First-principles data

self-trapped holes (a peroxide at charge +2) in amorphous InGaZnO4, on atoms within a few Å of an O site at the top of the valence band, originally bonded to Zn at 1.89 Å, Zn at 1.98 Å, Zn at 2.00 Å, Zn at 2.00 Å, Fermi level at the conduction band minimum, against the perfect film; DD-PBE0 (remark: a learned potential made the glass; not checked against measurements, and a related check on crystals missed; a single hole may be bound too weakly; one site in one model); E_f (q = +1): 2.47 eV
amorphous SiO₂ film surface with an areal OH density of 4.1/nm², reaction [C4H11O2Si]* + Mo(CO)6 → [C4H11O2Si]Mo(CO)5* + CO at a full inhibitor layer of butyltrihydroxysilane (bound by Si(nBu)(OH)3 + H* → SiC4H11O2* + H2O; 2.8 per nm²), 1.45 nm² of surface per supercell; optB88-vdW//r²SCAN+rVV10 (remark: not checked against measurements; an unconfirmed saddle; one patch of a glass that a learned potential made; the slab has a lower form); transition-state level, with the zero of energy at the separated reactants: 0.44 eV; transition-state energy relative to the adsorbed state: 1.36 eV